Calculated properties

FeGa₂Al₆ [P6̄2m, No. 189]
functional: r²SCAN
bulk modulus B: 90 GPa

La₃ZnCrS₇ [P6₃, No. 173]
functional: r²SCAN
theoretical density: 4.53 g/cc
ΔE vs. competing phases: 34 meV/atom
cohesive energy E_c: 5.05 eV per atom

Ta4Ru [R-3m]
functional: r²SCAN
net transport spin polarization along the majority-spin direction: 0.00 %
smallest principal plasma frequency: 4.67 eV
ω_p (maximum over directions): 5.44 eV
resistivity–MFP product: 11.6 10⁻¹⁶ Ω m²
product of bulk resistivity and mean free path along the most favourable axis: 10.7 10⁻¹⁶ Ω m²
ρλ along the worst axis: 14.1 10⁻¹⁶ Ω m²

Ti₂VC₃ [P3̄m1, No. 164], spin-orbit: if heavy
functional: isotropic Eliashberg theory in r2SCAN
superconducting critical temperature T_c (isotropic Migdal–Eliashberg, r2SCAN, with any spin–orbit coupling correction): 3.2 K

Ca₂Pd₃Sb₄ [I4/mmm, No. 139]
functional: r²SCAN
bulk modulus B: 64 GPa

Co₂Ge [Pnma, No. 62]
functional: r2SCAN, from the optical spectrum
ω_p,intra: 3.31 eV

NaAu₂Ga [Pnma, No. 62]
functional: r²SCAN
net magnetization: 0.00 μ_B/atom

MgBe₂Se₃ [Cc, No. 9]
functional: Boltzmann equation in r2SCAN
proportion of κ_L due to wave-like phonon tunnelling at 300 K (Boltzmann equation, r2SCAN): 0.97 %
anisotropy factor κ_lat(max)/κ_lat(min) at T = 300 K from the BTE with the r2SCAN meta-GGA: 1.05
minimum over directions of the lattice thermal conductivity κ_l at 300 K from r2SCAN Boltzmann transport: 19.01 W/(m K)
⟨Γ/ω⟩ (phonon BTE, r2SCAN, 300 K): 0.60 %
BTE-calculated mean phonon thermal conductivity κ_ph at 300 K using the r²SCAN functional: 19.45 W/(m K)
mean phonon thermal conductivity κ_ph at 300 K and 20 nm grain size calculated with the r2SCAN functional: 4.18 W/(m K)